DFT results

cubic BN (F-43m, No. 216), Si_B center, charge 0, spin 1/2, about C3v symmetry, nucleus: N with 3 B at 1.58 Å and 1 Si at 1.69 Å, 1.69 Å from the atom with the most spin | HSE06 hybrid DFT (remark: this charge is never the stable one; the cell is far too small for this state) | isotropic ¹⁴N hyperfine coupling a 25.0 MHz | axial ¹⁴N hyperfine coupling b (A∥ = a + 2b) 0.06 MHz | quadrupole coupling eQVzz/h of ¹⁴N -0.65 MHz | field-gradient asymmetry η 0.00 | net spin on the atom (in its Voronoi cell) 0.008 electrons | net s spin on the atom (in its PAW sphere) 0.007 electrons
Al-N bond breaking by acid hydrolysis (H3O⁺, aqueous) in the Al(OH)2(H2O)-NH2 cluster model of AlN, hydrolysis in 1 M etchant with 3 extra explicit solvent waters | ωB97M-V/SMD//B3LYP-D4 (remark: this method missed its lab check; the change with temperature is unreliable; the metal has fewer neighbors than in many solids, so may react far more easily than its film; the metal may hold too few waters; ωB97M-V's barriers on metals are below measured ones) | Gibbs energy barrier at 80 °C (largest rise from the reactants or any minimum reached first) 43.0 kJ/mol | log10 of the Eyring rate per bond in s⁻¹ (80 °C, 1 mol/L of etchant) 6.5 | Gibbs energy barrier at 160 °C (largest rise from the reactants or any minimum reached first) 59.4 kJ/mol | log10 of the Eyring rate per bond in s⁻¹ (160 °C, 1 mol/L of etchant) 5.8